Task: estimate the r²SCAN result for an O atom (bonded to 1 In and 2 Ga; 3.88 Å from the defect) at interstitial H (charge -1; as a hydroxyl; nearest metals Ga at 2.5 Å, In at 2.7 Å, In at 2.8 Å, In at 3.2 Å and Ga at 3.2 Å) in amorphous phase of In-Ga-Zn-O with 1:4:1 cation stoichiometry (remark: such values missed their lab check; a learned potential made the glass; metals trap two of the electrons, and in HSE06 such forms are almost never as stable as charge +1).
Answer: ¹⁷O C_Q 4.78 MHz and ηQ 0.41

Q: What does transition-state theory on HSE06-D3(BJ)//r2SCAN+rVV10 give for the reaction O-H* + SnMe4 → O-SnMe3* + CH4 (first ligand exchange) on hydroxylated α-cristobalite SiO2(101) (single silanols, 4.9 OH/nm²) (1.63 nm² cell) (remark: r2SCAN+rVV10 missed its lab check on barriers)?
A: The log10 of the first-order rate constant in s⁻¹ for barrier crossing from the adsorbed state at 100 °C is -3.5, the log10 of the first-order rate constant in s⁻¹ for barrier crossing from the adsorbed state at 200 °C is -0.3, the log10 of the first-order rate constant in s⁻¹ for barrier crossing from the adsorbed state at 300 °C is 1.8 and the log10 of the first-order rate constant in s⁻¹ for barrier crossing from the adsorbed state at 400 °C is 3.2.

Task: estimate the r2SCAN molecular dynamics result for the recoil ejection of GaCl from the surface of reconstructed OH-terminated amorphous InGaZnO4 surface with 1.7 HCl/nm² added (kick along the outward normal to the group GaCl as a whole, which has 3 Ga-O bonds to the surface and whose Ga lies 1.71 Å below the highest atom, 1.16 nm² cell at 0 K, one trajectory after a recoil of 9.045 eV, the departing fragment being the kicked atoms with any ligands that hung on them, less any that have broken away) (remark: may be off, as the trajectory didn't conserve energy well; a learned potential made the glass).
Answer: normal kinetic energy of the departing fragment at 181.3 fs 0.67 eV, normal kinetic energy of the departing fragment at 238.68 fs 0.23 eV, normal kinetic energy of the departing fragment at 339.18 fs 0.23 eV and normal kinetic energy of the departing fragment at 442.68 fs 0.12 eV

Task: estimate the r2SCAN+rVV10 result for initially bare Ta(110), after adsorbing 6.5 Cl per nm² (0.92 nm² cell) (remark: from a provisional projection).
Answer: mean ICOHP of the intact Ta–Ta back bonds before modification, for surface Ta bonded to 2 Cl of the added atoms -2.38 eV and post-modification mean ICOHP of surviving Ta-Ta back bonds at surface Ta bonded to 2 added Cl -2.15 eV

Q: What does HSE06-D3(BJ)//r2SCAN+rVV10 give for the reaction O-H* + O-Zr(NEtMe)3* → (O)2Zr(NEtMe)2* + HNEtMe (later ligand exchange; following O-H* + Zr(NEtMe)4 → O-Zr(NEtMe)3* + HNEtMe; the grafted Zr is bonded to one O and two OH of the surface) on α-Al2O3(0001) hydroxylated to 15.3 bridging OH/nm² (1.37 nm² cell)?
A: The E_LUMO − E_vac of the slab after reaction, with any gaseous byproduct removed is -0.97 eV.

Q: What does RPBE give for IrAl (CsCl prototype), Σ3 (112)[1-10] symmetric tilt grain boundary, Ag on Ir site (one solute atom per 0.88 nm²) (remark: not checked against measurements)?
A: The lowest segregation energy, referenced to a substitutional site in bulk IrAl (negative values favour segregation) is -0.64 eV.

Q: What does ωB97X-D3(BJ) give for gaseous NbO(OH)(OiPr)2⁻ (doublet, anion of: hydroxodiisopropoxooxoniobium)?
A: The spin population (Hirshfeld) of the hydroxido ligand is 0.05 and the Hirshfeld spin population on each isopropoxo ligand is 0.07.

Task: estimate the rev-vdW-DF2//r2SCAN+rVV10 result for the reaction MeOH → OMe* + H* (dissociative adsorption) on bare anatase TiO2(101) (1.16 nm² cell) (remark: not checked against measurements).
Answer: reactant Ead (negative for exothermic adsorption) -1.04 eV and final-state energy referenced to the separated reactants -0.79 eV

Q: What does r2SCAN on r2SCAN+rVV10 geometries give for the reaction Zn-O + H2 → Zn-H + H-O of one molecule with one Zn-O bond in ZnSnO3 (amorphous) (mean over 3 typical bonds) (remark: barely checked against measurements; a learned potential made the glass; probably about 0.2 eV too low, to judge by coupled cluster on molecules; the search is unsure in glasses with a metal; reducing the cations instead may be far more favourable; at some sites the attacked bond doesn't fully break; a higher saddle may lie on the way; at some sites a higher saddle may lie on the way; at some sites the energy may include a settling of the glass)?
A: The transition state energy ETS (referenced to the free gas and pristine glass) is 1.82 eV.

Q: What does HSE06 ΔSCF on r2SCAN+rVV10 geometries give for a C atom (bonded to H and 2 C, and to Zr of the surface; one of 3 alike) of intact adsorbed MgCp2 on bare monoclinic ZrO2(-111) (coverage 0.75 per nm²) (remark: its lab check passed, but had no case like this; partly dissociated, with a bond stretched by over 18%)?
A: The C 1s binding energy (referenced to the vacuum level of the adsorbate-free surface, calibrated to one measured line) is 289.00 eV.

Q: What does ωB97M-V without VV10//ωB97X-D3(BJ) give for gaseous BBr3(NHMe2) (name: tribromo(dimethylamine)boron) (remark: not checked against measurements)?
A: The static isotropic electronic polarizability α_iso is 16.7 Å³.

Task: estimate the HISS result for Ir on In's site in bixbyite In2O3 [Ia-3] (on the In site with 6 O neighbours at a mean 2.18 Å, net spin 3 μB at charge +3 and 2 μB at charge +2) (remark: the carrier changes its orbital on the way; from an extrapolated curve; such barriers missed their lab check, and real ones can be far lower).
Answer: classical barrier to electron trapping by the defect in charge state +3, from configuration-coordinate curves 1.47 eV

Q: What does RPBE on r2SCAN geometries give for Ta dissolved in Ni3Si (trinickel silicide) [Pm-3m] (rich limits set by the pure elements or spontaneous vacancies, ignoring other compounds) (remark: the same calculation in r2SCAN missed its lab check; this route is in doubt)?
A: The Ni-rich equilibrium activation enthalpy of diffusion via V_Ni, with its most stable site as the zero of energy is 4.01 eV and the equilibrium activation energy for diffusion by the Ni vacancy mechanism, relative to its most stable site (Si-rich limit) is 1.46 eV.

Task: estimate the r2SCAN+rVV10 + harmonic transition-state theory on rescaled rev-vdW-DF2 geometries and vibrations result for O diffusion toward the bulk at the Mo/Si-terminated (110) face of MoSi2 in its tetragonal form (1.9 O atoms/nm², from its most stable site up to 2.15 Å deep to that 2.15 to 4.3 Å deep) (remark: not checked against measurements; a host atom moved far off its site).
Answer: log₁₀[k(200 °C)/s⁻¹] -14.7, log₁₀[k(300 °C)/s⁻¹] -9.9 and log₁₀[k(400 °C)/s⁻¹] -6.6

Q: What does rev-vdW-DF2 with spin-orbit coupling give for a bilayer of GaSe-type GaInS2 (S-Ga-In-S from the bottom) on PtSe2 in AbC AbbA stacking (sites lettered from the bottom, anions in capitals, strained to a common lattice) (remark: not checked against measurements)?
A: The E_VBM relative to the top-surface vacuum level, at k = Γ + 0.25(K − Γ) is -5.842 eV, the layer 1 contribution to the VBM (layers counted from the bottom) is 79 %, the layer 2 contribution to the VBM (layers counted from the bottom) is 21 %, the conduction band minimum (CBM) relative to the top-side vacuum level, at 0.48 of the way from Γ to M is -4.749 eV, the layer 1 character of the conduction-band minimum (bottom layer = 1) is 93 % and the layer 2 character of the conduction-band minimum (bottom layer = 1) is 7 %.

Q: What does optB88-vdW//rev-vdW-DF2 give for Si2H6* dissociation to 2 SiH3* on the Si/Ti termination of Ti5Si3(0001) (remark: the same calculation in rev-vdW-DF2 missed its lab check; the program warned about an electronic state; it probably has a faster way to split; no saddle, as the path falls straight to the products)?
A: The E_max(proposed path) − E(adsorbed reactant) is 0.01 eV and the top of the proposed energy profile, with the gas-phase reactant as the zero of energy is -2.41 eV.